{"formula": "clean c-TaN(100) with a distorted structure", "case": "Cl atom (bonded to Mo, and to Ta of the surface; Cl-Mo 2.56 Å, Cl-surface Ta 2.46 Å; one of 2 alike) of intact adsorbed MoOCl4, coverage 0.65 per nm²", "xc": "r²SCAN on r²SCAN+rVV10 geometries", "remark": "the thin slab distorts; the surface is metastable, as it has a lower form; partly dissociated, with a bond stretched by over 18%; at best metastable, as a reacted form is lower", "Bader charge of Cl (ground state) [e]": -0.62, "Bader charge of Cl (with the core hole, counting its charge) [e]": -0.02, "adsorbate's gain of Bader electrons with the core hole (which overstates the charge transfer)": 0.61, "range of the initial-state Cl 2p3/2 shifts over the like atoms (highest less lowest) [eV]": 0.16}
{"formula": "4H-SiC", "sg": "P63mc", "case": "Cl on C's site next to interstitial O, 4H polytype, charge -1, on the C site with 4 Si at 1.89 Å, atom: Cl with 4 Si at 2.08 to 2.55 Å and 1 O at 2.31 Å, part of the defect", "xc": "r²SCAN", "Bader charge of Cl (ground state) [e]": -0.91}
{"formula": "ZrO₂(1̄11) (monoclinic, hydroxylated, bridging OH at 4.5 nm⁻²)", "case": "Cl atom (bonded to Si; accepting an H bond from O) of intact adsorbed Si(nPr)Cl3, coverage 0.75 per nm²", "xc": "r²SCAN on r²SCAN+rVV10 geometries", "remark": "partly dissociated, with a bond stretched by over 18%; at best metastable, as a reacted form is lower; a bond of the surface opens", "Bader charge of Cl (ground state) [e]": -0.76, "Bader charge of Cl (with the core hole, counting its charge) [e]": -0.02, "adsorbate's gain of Bader electrons with the core hole (which overstates the charge transfer)": 0.17}
{"formula": "clean Mo(110) surface", "case": "Cl atom (bonded to W, and to Mo of the surface; one of 2 alike) of intact adsorbed WCl5, coverage 0.89 per nm²", "xc": "r²SCAN on r²SCAN+rVV10 geometries", "remark": "at best metastable, as a reacted form is lower", "Bader charge of Cl (ground state) [e]": -0.58, "Bader charge of Cl (with the core hole, counting its charge) [e]": -0.06, "adsorbate's gain of Bader electrons with the core hole (which overstates the charge transfer)": 0.69}
{"formula": "fluorinated monoclinic HfO2(001), with 7.6 bridging F per nm²", "case": "Cl atom (bonded to B, and to Hf of the surface) of intact adsorbed BCl3, coverage 0.95 per nm²", "xc": "r²SCAN on r²SCAN+rVV10 geometries", "remark": "one of several forms of this termination; the surface is metastable, as it has a lower form; partly dissociated, with a bond stretched by over 18%", "Bader charge of Cl (ground state) [e]": -0.61, "Bader charge of Cl (with the core hole, counting its charge) [e]": 0.07, "adsorbate's gain of Bader electrons with the core hole (which overstates the charge transfer)": 0.20}